With transition-state theory on r2SCAN+rVV10 (no better than guessing on published processes), we obtain for the initial uptake of (tert-butylimido)tris(dimethylamido)tantalum with no inhibitor on W(110) (bare) against a-Si₃N₄ terminated by NH₂ at 4.3 per nm² and NH at 4.3 per nm² (precursor pressure of 10 Pa) (remark: this method missed its lab check on sticking probabilities; first steps on ideal surfaces, not a film's selectivity; one patch of a glass that a learned potential made; the slab has a lower form; this approach missed its lab check on selectivity; uptake on W(110) may be too high) a decadic logarithm of the uptake rate ratio r(W(110))/r(Si₃N₄) at 150 °C of 1.1, a decadic logarithm of the uptake rate ratio r(W(110))/r(Si₃N₄) at 250 °C of 2.5 and a decadic logarithm of the uptake rate ratio r(W(110))/r(Si₃N₄) at 350 °C of 3.4.